Simulation summary

| compound | space group | case | functional | remark | result |
|---|---|---|---|---|---|
| (110) Au8Ag surface | No. 139 | 6.1 Å film | HSE06 | doubtful | DOS within ~0.2 eV of EF 0.282 states/eV per atom |
| Au2Al | - | (110)-oriented film, about 10 Å thick, with Ag for the outermost Au | PBEsol | - | DOS within ~0.2 eV of EF 0.274 states/eV per atom |
| (11-20) SrLaZn2Si2 surface | No. 164 | 4.2 Å film | TASK | - | DOS within ~0.2 eV of EF 0.771 states/eV per atom |
| (100) FeIr2Rh surface | No. 119 | 7.5 Å film | PBEsol | - | DOS within ~0.2 eV of EF 1.213 states/eV per atom; DOS spin polarization near EF 2.80 %; largest local magnetic moment (spin contribution) 2.991 μB |